1. α-cristobalite SiO2(101) surface with a single-silanol density of 4.9 nm⁻², reaction O-H* + MoCl5 → O-MoCl4* + HCl (first ligand exchange), 1.63 nm² surface cell: HSE06-D3(BJ)//r2SCAN+rVV10 with a CCSD(T) cluster correction (remark: r2SCAN+rVV10 missed its lab check on barriers) activation barrier relative to the adsorbed state 0.55 eV, transition state energy with respect to the isolated reactants -0.50 eV, reverse activation energy from an intermediate 0.61 eV, overall activation energy, largest rise from any state to a later one, with desorption included 0.55 eV
2. the gas-phase reaction MoH2Cp2 + Si(OH)(OSiH3)3 → MoHCp2(OH) + SiH(OSiH3)3, second reactant: a molecular model of a lone silanol; surface modeled: silica: transition-state theory with Eckart tunneling on PW6B95-D3(BJ)//ωB97X-D3(BJ) (remark: not checked against measurements) log₁₀[k_∞(100 °C)/(cm³ molec⁻¹ s⁻¹)] -41.5, log₁₀[k_∞(200 °C)/(cm³ molec⁻¹ s⁻¹)] -36.4, log₁₀[k_∞(300 °C)/(cm³ molec⁻¹ s⁻¹)] -33.1, log₁₀[k_∞(400 °C)/(cm³ molec⁻¹ s⁻¹)] -30.7